DFT results

| Formula | Symmetry | System | Method | Result |
|---|---|---|---|---|
| Rb2Ag2ZrSe2Te2 | C2, No. 5 | potassium-on-rubidium substitution, 1-in-8 replacement | r²SCAN | a-axis lattice constant 6.397 Å; b lattice parameter 14.48 Å; cell parameter along the c axis 6.389 Å; mean dopant–neighbour distance over the 18 closest atoms 4.104 Å; per-atom volume change ΔV/V0 -0.417 % |
| InS2Sb | Cm | - | r²SCAN+rVV10 | a-axis lattice constant 6.755 Å; b lattice parameter 3.900 Å; cell parameter along the c axis 8.094 Å; density 4.876 g/cc; average nearest-neighbor distance ⟨dNN⟩ 2.772 Å; mean interatomic distance between antimony and its 6 nearest neighbouring atoms 2.769 Å |
| Ba5Mg | C2/m | - | r²SCAN | a-axis lattice constant 15.36 Å; b lattice parameter 4.493 Å; cell parameter along the c axis 10.96 Å; density 3.399 g/cc; average nearest-neighbor distance ⟨dNN⟩ 3.857 Å; lattice parameter β (conventional cell) 113.3 degrees |
| AsLuPt | P63/mmc | substitutional Au on the Pt site (AuPt), 1 in 12 | r²SCAN | a-axis lattice constant 4.235 Å; cell parameter along the c axis 14.97 Å; mean dopant–neighbour distance over the 3 closest atoms 2.549 Å; per-atom volume change ΔV/V0 0.379 % |